DFT results

Task: estimate the DFT-r2SCAN result for the amorphous Ga0.8Sc0.2O1.5/4H-SiC interface (remark: a learned potential made the glass).
Answer: insulator mass density ρ 4.606 g cm⁻³ and electronic contribution to the insulator's dielectric constant 3.448

Q: What does DFT-r2SCAN give for the amorphous Al0.7Ti0.3O1.65/ML WSe2 interface (remark: a learned potential made the glass; this method failed its lab check)?
A: The insulator mass density ρ is 3.057 g cm⁻³ and the electronic contribution to the insulator's dielectric constant is 3.242.

Q: What does DFT-r2SCAN give for amorphous Zr0.8Mg0.2O1.8 on 4H-SiC (remark: a learned potential made the glass)?
A: The insulator mass density ρ is 4.892 g cm⁻³ and the electronic contribution to the insulator's dielectric constant is 4.173.

Task: estimate the DFT-r2SCAN result for the amorphous Lu0.8Hf0.2O1.6/GaN interface (remark: a learned potential made the glass).
Answer: insulator mass density ρ 9.292 g cm⁻³ and electronic contribution to the insulator's dielectric constant 3.752

Task: estimate the DFT-r2SCAN result for the amorphous B0.5La0.5O0.91N0.39/GaN interface (remark: a learned potential made the glass).
Answer: insulator mass density ρ 4.770 g cm⁻³ and electronic contribution to the insulator's dielectric constant 3.831

Q: What does DFT-r2SCAN give for the amorphous Ta0.6Hf0.4O2.3/ML MoS2 interface (remark: a learned potential made the glass; this method failed its lab check)?
A: The insulator mass density ρ is 7.550 g cm⁻³ and the electronic contribution to the insulator's dielectric constant is 4.013.

Task: estimate the DFT-r2SCAN result for the amorphous Ho0.8Ta0.2O1.7/Si interface (remark: a learned potential made the glass; this method failed its lab check).
Answer: insulator mass density ρ 8.463 g cm⁻³ and electronic contribution to the insulator's dielectric constant 3.888

Q: What does DFT-r2SCAN give for the amorphous Ga0.6Mg0.4O1.11N0.12/GaN interface (remark: a learned potential made the glass)?
A: The insulator mass density ρ is 4.339 g cm⁻³ and the electronic contribution to the insulator's dielectric constant is 3.409.

Task: estimate the DFT-r2SCAN result for amorphous Be0.9Ba0.1O0.86N0.1 on monolayer MoSe2 (remark: a learned potential made the glass; this method failed its lab check).
Answer: insulator mass density ρ 3.067 g cm⁻³ and electronic contribution to the insulator's dielectric constant 2.891

Task: estimate the DFT-r2SCAN result for the amorphous Er2Mg2O5/GaN interface (remark: a learned potential made the glass).
Answer: insulator mass density ρ 6.490 g cm⁻³ and electronic contribution to the insulator's dielectric constant 3.419

Q: What does DFT-r2SCAN give for the amorphous Er2Zr2O7/GaN interface (remark: a learned potential made the glass)?
A: The insulator mass density ρ is 6.945 g cm⁻³ and the electronic contribution to the insulator's dielectric constant is 4.091.

Q: What does DFT-r2SCAN give for amorphous Y0.6Zn0.4O1.3 on InAs (remark: a learned potential made the glass; this method failed its lab check)?
A: The insulator mass density ρ is 5.097 g cm⁻³ and the electronic contribution to the insulator's dielectric constant is 3.816.

Q: What does DFT-r2SCAN give for the amorphous Sr0.6Ti0.4O1.4/GaN interface (remark: a learned potential made the glass)?
A: The insulator mass density ρ is 3.907 g cm⁻³ and the electronic contribution to the insulator's dielectric constant is 3.289.

Task: estimate the DFT-r2SCAN result for the amorphous Mg0.7Si0.3O1.3/4H-SiC interface (remark: a learned potential made the glass).
Answer: insulator mass density ρ 2.801 g cm⁻³ and electronic contribution to the insulator's dielectric constant 2.596

Q: What does DFT-r2SCAN give for the amorphous Zr0.6Al0.4O1.1N0.47/GaN interface (remark: a learned potential made the glass)?
A: The insulator mass density ρ is 4.588 g cm⁻³ and the electronic contribution to the insulator's dielectric constant is 4.735.

Q: What does DFT-r2SCAN give for the amorphous Si0.5Sr0.5O1.09N0.27/GaN interface (remark: a learned potential made the glass)?
A: The insulator mass density ρ is 3.593 g cm⁻³.